Simulation summary

| formula | case | functional | random phase approximation (RPA) energy difference, NiAs prototype minus this structure [meV/atom] |
|---|---|---|---|
| NaCl-type scandium bismuthide | type: NiAs | the RPA on a second structure type (on r²SCAN's orbitals) | -33 |